## FeScCl$_6$, isolated sheet
HSE03 results
remark: doubtful: it includes the strain energy of another functional's geometry
energy of mixing from ScCl3 and FeCl3 as such sheets: 7.301 meV/atom

## ZnCdBeSe$_3$ (P3m1), (11$\bar{2}$0) slab, 7.9 Å slab
r2SCAN meta-GGA results
calculated band gap: 2.44 eV

## CdCl2-type NiCl$_2$ (R$\bar{3}$m), isolated sheet, thickness of 2 layers
PBE+D3(BJ) results
mean distance to the nearest neighbour: 2.387 Å
height between the outermost atoms: 8.377 Å
mean spacing of the layers: 5.749 Å

## RuCoAl2 (P4/mmm), (110) surface, 4.1 Å film
DFT (PBEsol) results
surface energy: 2.59 J/m2

## HfSSe (P2$_1$/m), neutral Se antisite on the S site (Se$_{\mathrm{S}}$), 24-site supercell, all Δμ = 0 relative to the elemental phases
r2SCAN+D3(BJ) results
formation energy: 0.50 eV

## AlN, neutral N-on-Al antisite in a sheet, 32-atom cell
DFT (PBE) results
height between the outermost atoms: 0.000 Å
mean outward shift of the defect site's first shell of neighbours: -0.349 Å
largest shift of a host atom: 0.349 Å

## CuAu-ordered InGaSb2 (P-4m2)
DFT-LDA results
highest zone-centre vibration of the computed cell: 203.6 cm⁻¹
energy of mixing from InSb and GaSb in the F-43m structure: 16.28 meV/atom

## AlGa$_2$As$_3$ (Imm2), (010) slab, 12.2 Å slab
BLYP+D3(BJ) results
remark: doubtful: it includes the strain energy of another functional's geometry
surface energy: 0.94 J/m2

## WZrC (P3m1), neutral Zr antisite on the W site (Zr$_{\mathrm{W}}$), 27-site supercell, all Δμ = 0 relative to the elemental phases
DFT (PBEsol) results
remark: doubtful: it includes the strain energy of another functional's geometry
formation energy: -0.81 eV

## Sn$_4$CdZnO$_6$ (Cm)
DFT (PBEsol) results
remark: doubtful: it includes the strain energy of another functional's geometry
formation energy: -1.23 eV/atom

## SnAgCu$_2$ (Fm$\bar{3}$m)
r2SCAN+rVV10 results
density of states within about 0.4 eV of the Fermi level: 0.205 states/eV per atom

## CdHgSSe (P3m1)
Stillinger-Weber (force field) results
shear modulus (Hill average): 28.42 GPa
Young's modulus (Hill average): 73.17 GPa
elastic constant C11: 96.48 GPa
elastic constant C12: 38.14 GPa
elastic constant C13: 35.96 GPa
elastic constant C33: 103.4 GPa

## TiAs2 (Pnnm), (010) surface, 3.3 Å film
DFT-LDA results
work function: 4.41 eV

## hcp Cu (P6$_3$/mmc), (0001) slab, 4.1 Å slab
r2SCAN meta-GGA results
remark: doubtful: it includes the strain energy of another functional's geometry
surface energy: 1.48 J/m2
experiment: Cu (Fm-3m): mean surface energy 1.78 J/m²

## PbSnSi$_6$C$_4$Ge$_4$ (Pm)
r2SCAN+rVV10 results
remark: doubtful: it includes the strain energy of another functional's geometry
energy of mixing from SnSi3C2Ge2 and PbSi3C2Ge2 in the Pm structure: 41.61 meV/atom

## Al$_2$Ti, thin film exposing the (010) face, roughly 12 Å in thickness, outermost Al sites occupied by Ir
DFT-LDA results
work function: 4.43 eV

## rhombohedral FeBiO$_3$, neutral vacant Fe site (Va$_{\mathrm{Fe}}$), 30-site supercell
DFT (PBE) results
calculated widest gap near the Fermi level: 0.422 eV
calculated gap between filled and empty levels: 0.000 eV

## Al3GaN4 (P-43m)
PBE0 results
remark: doubtful: it includes the strain energy of another functional's geometry
energy of mixing from GaN and AlN in the F-43m structure: 0.136 meV/atom

## TiHf$_2$S$_6$ (C2/m), isolated sheet, 1-layer slab
HSE06 hybrid DFT results
calculated smallest direct gap: 1.471 eV

## Sb$_2$Se$_3$, substitutional Ge impurity at the Sb site (Ge$_{\mathrm{Sb}}$) (6-fold site) in a sheet, with 6.25% germanium
PW91 results
electron affinity: 5.04 eV

## Ga$_4$Mn (Im$\bar{3}$m), neutral vacant Mn site (Va$_{\mathrm{Mn}}$), supercell of 30 atoms, under manganese-rich conditions
DFT (PBEsol) results
formation energy: 2.35 eV

## SbBN$_2$ (R3m), (11$\bar{2}$0) slab, 8.6 Å slab
MACE-MPA-0 (machine-learned potential) results
remark: doubtful: the cells may differ in a second way, such as a distortion that only some of them made, so their differences needn't come from the stated change
surface energy: -2.82 J/m2

## MgCaS$_2$ (R$\bar{3}$m), (10$\bar{1}$0) slab, 6.7 Å slab
DFT (PBE) results
mean distance to the nearest neighbour: 2.509 Å
distance between the film's outermost nuclei: 6.913 Å
shortest distance between two atoms: 2.384 Å

## MoWTe$_4$ (Cm), isolated sheet, thickness of 4 layers
r2SCAN+rVV10 results
cleavage energy: 0.36 J/m2